{"compound": "a-SiCN:H (39 at.% H, Si36N22C28H54)", "system": "reaction Si-H + H2S → Si-SH + H2 of one molecule with one Si-H bond, minimum over the sampled bonds of this type", "method": "rev-vdW-DF2 on r²SCAN+rVV10 geometries", "remark": "barely checked against measurements; the glass is a bond-switching model; probably about 0.2 eV too low, to judge by coupled cluster on molecules", "E(TS) − E(free molecule) − E(empty glass) [eV]": 1.31}
{"compound": "amorphous HfO2 with 6.7 OH per nm²", "system": "reaction O-H* + MoOF4 → O-MoF4(OH)*, 1.19 nm² cell", "method": "optB88-vdW//r²SCAN+rVV10", "remark": "r2SCAN+rVV10 missed its lab check on barriers; a higher saddle may lie on the way; one patch of a glass that a learned potential made; other bonds change too; the saddle may be that of another motion", "saddle-point energy relative to the isolated reactants [eV]": -0.86}